We ran r2SCAN on SnHf$_{2}$O in Fdd2 (at 8 GPa) and found that its distance from tin to the furthest atom in its first coordination sphere is 3.272 Å and its volume strain ε$_{V}$ is -5.172 %.
We ran r2SCAN+rVV10 on Pb$_{7}$SnSe$_{4}$Te$_{4}$ in Pm (-0.8% biaxial strain in the (010) plane) and found that its distance from tin to the furthest atom in its first coordination sphere is 3.246 Å and its relative change in the (010) interplanar spacing is 0.545 %.
We ran r2SCAN on ordered Sn$_{0.5}$Ge$_{0.5}$Se in C2/m (+2% uniaxial strain along [0001]) and found that its distance from tin to the furthest atom in its first coordination sphere is 2.990 Å and its mean lateral strain ε$_{lat}$ is -0.617 %.
We ran r2SCAN on SnGa$_{4}$Sb$_{2}$Te in Fmm2 (+2.4% biaxial strain in the (001) plane) and found that its distance from tin to the furthest atom in its first coordination sphere is 2.630 Å and its relative change in the (001) interplanar spacing is -2.083 %.
We ran HSE06 on SnZn$_{2}$Ag$_{4}$SiO$_{8}$ in P1 (-1.6% biaxial strain in the (100) plane) and found that its distance from tin to the furthest atom in its first coordination sphere is 1.951 Å and its relative change in the (100) interplanar spacing is 1.885 %.
We ran r2SCAN on Ti3Sn in Cmcm and found that its distance from tin to the furthest atom in its first coordination sphere is 3.055 Å.
When Sn$_{2}$Ni$_{3}$Cu$_{2}$ in C2/m (+0.75% biaxial strain in the (001) plane) is calculated with r2SCAN, the distance from tin to the furthest atom in its first coordination sphere is 2.596 Å and the relative change in the (001) interplanar spacing is -0.765 %.
We ran r2SCAN on Sn$_{2}$AgSe$_{3}$ in Immm and found that its distance from tin to the furthest atom in its first coordination sphere is 2.920 Å.
We ran r2SCAN on Sn$_{2}$Cd$_{2}$SiO$_{8}$ in C2/m (at 10 GPa) and found that its distance from tin to the furthest atom in its first coordination sphere is 2.262 Å and its volume strain ε$_{V}$ is -9.515 %.
We ran r2SCAN on SnSeO$_{5}$ in C2/c (at 1.5 GPa) and found that its distance from tin to the furthest atom in its first coordination sphere is 2.140 Å and its volume strain ε$_{V}$ is -2.495 %.
When Sn$_{5}$Au$_{6}$ in C2/c (+0.75% biaxial strain in the (001) plane) is calculated with r2SCAN, the distance from tin to the furthest atom in its first coordination sphere is 3.047 Å and the relative change in the (001) interplanar spacing is -3.568 %.
When ordered Sn$_{0.6}$Ge$_{0.4}$ in Imm2 (-1% uniaxial strain along [001]) is calculated with r2SCAN, the distance from tin to the furthest atom in its first coordination sphere is 2.824 Å and the mean lateral strain ε$_{lat}$ is 0.304 %.
When ordered Sn$_{0.1}$Si$_{0.4}$Ge$_{0.5}$ in Imm2 is calculated with r2SCAN, the distance from tin to the furthest atom in its first coordination sphere is 2.552 Å.
When Ca2Nb2SnGe in Cmcm is calculated with r2SCAN, the distance from tin to the furthest atom in its first coordination sphere is 3.363 Å.
We ran r2SCAN on PtSnS$_{2}$Te$_{2}$ in Imm2 (-2% uniaxial strain along [010]) and found that its distance from tin to the furthest atom in its first coordination sphere is 2.895 Å and its mean lateral strain ε$_{lat}$ is 0.496 %.
When Sn$_{2}$Co$_{4}$LuLa$_{3}$ in Amm2 (at 4.5 GPa) is calculated with PBEsol, the distance from tin to the furthest atom in its first coordination sphere is 3.296 Å and the volume strain ε$_{V}$ is -4.881 %.